Simulation summary

| formula | space group | theory | remark | result |
|---|---|---|---|---|
| Zr5B4 | #71 | r2SCAN | the magnetic order is undecided | magnetic moment 0.08 μB/atom |
| InTlO3 | #148 | r2SCAN | - | bulk modulus 151 GPa |
| Ta3N3SeS2 | P-31m | B3LYP | - | calculated least direct gap 1.70 eV; calculated band gap with spin-orbit coupling 1.54 eV; density 5.23 g/cm³; energy above competing phases -2 meV/atom |
| RbPO3 | R3m | an optimally tuned hybrid (PBE-based) | - | tuned share of exact exchange at short range 45.8 %; spread of the Wannier function that it's tuned on 3.00 Å² |